First-principles data

SiC (F-43m), Fe on Si's site at the C core of the Lomer edge dislocation, Burgers vector 1/2⟨110⟩, line along ⟨110⟩, glide plane (001), core structure: 5/7 ring, one defect per 12.3 Å of line by DFT-r2SCAN (remark: not checked against measurements; the crystal between the cell's cores is strongly sheared) => ε(+1/-1) − E_VBM,bulk at the core 0.63 eV, (+1/0) transition level above the bulk valence band maximum for the defect in bulk material 0.65 eV, (0/-1) transition level above the bulk valence band maximum for the defect in bulk material 0.93 eV